First-principles data

compound	space group	method	E_form [eV atom⁻¹]
trigonal CsF6RbTe	P3	DFT (r2SCAN)	-2.65
cubic CoPRu	F-43m	DFT (r2SCAN)	-0.40
monoclinic AlC4Eu2LiN8	C2/c	DFT (r2SCAN)	-0.79
rhombohedral CoCsO8Ru2	R-3	r2SCAN+U	-1.17